First-principles data

the Re + Ir system (two neutral atoms in free space) (energies in the center-of-mass system, collision at zero impact parameter, lowest state found) was studied in scalar-relativistic Hartree-Fock (remark: not checked against measurements; lacks spin-orbit coupling, which matters here), where its apsis of the collision at 10 eV equals 1.716 Å, its apsis of the collision at 30 eV equals 1.471 Å and its apsis of the collision at 100 eV equals 1.221 Å.

Within scalar-relativistic Hartree-Fock, the Ta + Pb system (two neutral atoms in free space) (energies in the center-of-mass system, collision at zero impact parameter, lowest state found) (remark: not checked against measurements; lacks spin-orbit coupling, which matters here) is found to have an apsis of the collision at 1 eV of 2.300 Å, an apsis of the collision at 3 eV of 2.164 Å, an apsis of the collision at 10 eV of 1.898 Å, an apsis of the collision at 30 eV of 1.612 Å and an apsis of the collision at 100 eV of 1.299 Å.